Calculated properties

c-BN, tungsten interstitial (W_i), neutral, defect concentration 1 × 10²⁰ cm⁻³ | r2SCAN + T-matrix and Boltzmann transport (remark: this method missed its lab check) | lattice thermal conductivity at 300 K (with only the defect's force-constant change, as if it had no mass): 214 W/(m K)
MoSi2 in P6222, hexagonal, mode I cleavage on (10-11), C40 structure, split-layer cut (one plane's atoms distributed over both sides), symmetric Si termination | r2SCAN (remark: r2SCAN probably overstates the clean faces' magnetism; treated as a metal, though r2SCAN gives it a small gap; this cut was chosen for its relaxed work, and a flat one may break fewer bonds) | traction (at a rigid opening of 0.15 Å): 19.7 GPa | traction (at a rigid opening of 0.3 Å): 30.8 GPa | traction (at a rigid opening of 0.45 Å): 35.5 GPa | traction (at a rigid opening of 0.55 Å): 36.2 GPa | traction (at a rigid opening of 0.6 Å): 36.0 GPa | traction (at a rigid opening of 0.8 Å): 32.7 GPa